Computed values

We ran DFT-PBEsol on Ru incorporated on the Si sublattice where Si-terminated CoSi₂(111) meets N-terminated WC-type TaN(0001) in a coincidence lattice (0.86 nm² of interface per solute atom, surface cell ratio 7:12, relative rotation 10.9°, residual TaN strain -2.2% / -2.2%) (remark: not checked against measurements; an idealized interface, with no sites tried inside the TaN; a lower structure may exist; the clean interface may be only metastable) and found that its solute segregation energy to the energetically preferred site from a substitutional site in bulk CoSi₂ (negative if bound) is -0.58 eV.
We ran DFT-r2SCAN on Co replacing Si at the Σ5 (210) symmetric tilt boundary about [001] in fluorite-structured NiSi₂ (A = 1.30 nm² per solute) (remark: not checked against measurements; the fracture surfaces are metastable; the cut leaves faces that lie above the crystal's plain ones) and found that its free-surface minus interface segregation energy per solute atom (Rice-Wang, negative = embrittling), with the solute at its as-cleaved surface site is 1.03 eV, its change in the Griffith work of interfacial separation due to the solute (solute left at the site where cleavage finds it) is 0.13 J/m2 and its surface binding energy of the solute with respect to a substitutional site in bulk NiSi₂, solute left in place on cleavage, negative for binding is 0.58 eV.